Computed values

r2SCAN gives Y5MgSe6 in C2/m an optical reflectivity R at 450 nm of 10 %, an optical reflectivity R at 550 nm of 50 %, an optical reflectivity R at 633 nm of 68 % and an optical reflectivity R at 650 nm of 70 %.

r2SCAN gives TbAuGe in #186 an optical reflectivity R at 450 nm of 58 %, an optical reflectivity R at 550 nm of 65 %, an optical reflectivity R at 633 nm of 61 % and an optical reflectivity R at 650 nm of 60 %.

r2SCAN predicts that Sc6Mo7 in R-3m has an optical reflectivity R at 450 nm of 55 %, an optical reflectivity R at 550 nm of 62 %, an optical reflectivity R at 633 nm of 62 % and an optical reflectivity R at 650 nm of 62 %.

r2SCAN gives Y2Pd2Si3 in Cmcm an optical reflectivity R at 450 nm of 45 %, an optical reflectivity R at 550 nm of 48 %, an optical reflectivity R at 633 nm of 49 % and an optical reflectivity R at 650 nm of 49 %.

r2SCAN gives NiPd₂Te₄ in #12 an optical reflectivity R at 450 nm of 59 %, an optical reflectivity R at 550 nm of 67 %, an optical reflectivity R at 633 nm of 69 % and an optical reflectivity R at 650 nm of 70 %.

r2SCAN gives Y4Zn3Sn in R-3m an optical reflectivity R at 450 nm of 52 %, an optical reflectivity R at 550 nm of 53 %, an optical reflectivity R at 633 nm of 56 % and an optical reflectivity R at 650 nm of 55 %.

r2SCAN gives Hf₄ZnGeC₂ in #187 an optical reflectivity R at 450 nm of 44 %, an optical reflectivity R at 550 nm of 50 %, an optical reflectivity R at 633 nm of 51 % and an optical reflectivity R at 650 nm of 49 %.

r2SCAN predicts that MgAg₂In₂ in #164 has an optical reflectivity R at 450 nm of 74 %, an optical reflectivity R at 550 nm of 71 %, an optical reflectivity R at 633 nm of 64 % and an optical reflectivity R at 650 nm of 63 %.

r2SCAN gives LaCoGeSi₂ in #107 an optical reflectivity R at 450 nm of 52 %, an optical reflectivity R at 550 nm of 55 %, an optical reflectivity R at 633 nm of 55 % and an optical reflectivity R at 650 nm of 55 %.

r2SCAN predicts that SrAgGa₆ in #123 has an optical reflectivity R at 450 nm of 60 %, an optical reflectivity R at 550 nm of 61 %, an optical reflectivity R at 633 nm of 58 % and an optical reflectivity R at 650 nm of 58 %.

r2SCAN+rVV10 gives Sr2PdAu3Sb4 in P-4m2 an optical reflectivity R at 450 nm of 47 %, an optical reflectivity R at 550 nm of 43 %, an optical reflectivity R at 633 nm of 43 % and an optical reflectivity R at 650 nm of 44 %.

r2SCAN+rVV10 gives Ni₅SbTe₂ in #139 an optical reflectivity R at 450 nm of 37 %, an optical reflectivity R at 550 nm of 58 %, an optical reflectivity R at 633 nm of 62 % and an optical reflectivity R at 650 nm of 63 %.